rutile-phase GeO2 (space group P42/mnm) with 6.25% of the Ge atoms replaced by Ti (2.2×10²¹ cm⁻³), periodic dopants in charge state q = 0, undoped lattice parameters from r2SCAN, w/o SOC by TASK on r2SCAN geometries (remark: not checked against measurements) => mean energy of the second-lowest Ti d level in the conduction band relative to the VBM 6.25 eV, onset of the second-lowest Ti d-derived conduction-band level above the VBM 5.72 eV, top of the second-lowest Ti d level in the conduction band above the valence band edge 7.42 eV, second-lowest CB Ti d level occupation 0.0 %, Ti-projected weight of the second-lowest Ti d level within the conduction band 46 %